Simulation summary

Compound; Case; Functional; Remark; Result
O-transfer step from adsorbed RuO(CH2CHCHCH2) to the Ru(10-11) surface, RuO(CH2CHCHCH2)* → Ru(CH2CHCHCH2)* + O*; -; harmonic transition-state theory on optB88-vdW//rev-vdW-DF2; the same calculation in rev-vdW-DF2 missed its lab check on barriers; "log₁₀ of the forward rate constant kf (s⁻¹) at 200 °C 10.1; log₁₀ of the forward rate constant kf (s⁻¹) at 300 °C 10.6; log₁₀ of the forward rate constant kf (s⁻¹) at 400 °C 11.0; log10 of the reverse reaction rate per site in s⁻¹ at unit coverages and 300 °C 8.2"
the reaction Mo(CH3)Cl* → MoCl* + CH3* on Mo(321); -; harmonic transition-state theory on optB88-vdW//rev-vdW-DF2; the same calculation in rev-vdW-DF2 missed its lab check on barriers; "log₁₀ of the forward rate constant kf (s⁻¹) at 200 °C 10.9; log₁₀ of the forward rate constant kf (s⁻¹) at 300 °C 11.3; log₁₀ of the forward rate constant kf (s⁻¹) at 400 °C 11.5; log10 of the reverse reaction rate per site in s⁻¹ at unit coverages and 300 °C 7.5"
reaction of adsorbed cyclo[CH(O)CH2CHCHCHCH] with adsorbed O to adsorbed cyclo[CH(O)CHCHCHCHCH] and OH on Rh(111); -; harmonic transition-state theory on RPBE//rev-vdW-DF2; a lower path, on which other bonds change too, may exist; "log10 of the forward rate constant in site⁻¹ s⁻¹ at 200 °C and unit coverages 0.4; log10 of the forward rate constant in site⁻¹ s⁻¹ at 300 °C and unit coverages 2.7; log10 of the forward rate constant in site⁻¹ s⁻¹ at 400 °C and unit coverages 4.3; log10 of the reverse reaction rate per site in s⁻¹ at unit coverages and 300 °C 0.8"
reaction Me-amd* + O* → CH3NC(CH3)NCH2* + OH* on Ir(111); Me-amd: N,N'-dimethylacetamidinate; harmonic transition-state theory on r2SCAN+rVV10//rev-vdW-DF2; the same calculation in rev-vdW-DF2 missed its lab check on barriers; "log10 of the forward rate constant in site⁻¹ s⁻¹ at 200 °C and unit coverages -0.5; log10 of the forward rate constant in site⁻¹ s⁻¹ at 300 °C and unit coverages 1.8; log10 of the forward rate constant in site⁻¹ s⁻¹ at 400 °C and unit coverages 3.4; log10 of the reverse reaction rate per site in s⁻¹ at unit coverages and 300 °C 0.3"